| formula | symmetry | case | theory | remark | surface energy [J/m2] |
|---|---|---|---|---|---|
| Ni3AuInBi | P3m1 | (11-20) surface, 4.4 Å film | DFT-r2SCAN | - | 0.76 |
| Mg$_{4}$IrPtIn$_{2}$ | P$\bar{6}$m2 | (11$\bar{2}$0) slab, thickness t = 6.9 Å | PET-OMAD-S (machine-learned potential) | - | 1.04 |
| InGa3P3As | R3m | (11-20) surface, 7.9 Å film | r2SCAN+D4 | - | 0.80 |
| DyCu2Si2 | I4/mmm | (100) surface, 5.9 Å film | DFT-r2SCAN | doubtful: the cell isn't fully relaxed | 1.61 |